DFT results

* indium gallium zinc oxide (R3m), vacancy on the O sublattice, 1×10^20 uncharged defects per cm³ at O positions with 1 Ga and 3 In in the first shell, ordered lattice at 300 K, within the RTA: r²SCAN + T-matrix and Boltzmann transport (remark: this method missed its lab check; the real, disordered material conducts heat much less well; a lower structure may have been missed; this charge state may not be the stable one) phonon mean free path at 50% cumulative thermal conductivity 220 nm